1. AgO₄I (space group I4̄2m): PBEsol lattice parameter a 5.125 angstrom, c-axis length 7.034 angstrom, crystal density 5.371 g/cm3, average nearest-neighbor distance 1.899 angstrom, minimum interatomic distance 1.808 angstrom; vs expt.: AgO4I (I41/a): density = 5.57 g/cm³
2. ordered Sn₀.₅Ge₀.₅Se (space group Pmc2₁): PBE calculated VBM–CBM gap 0.66 eV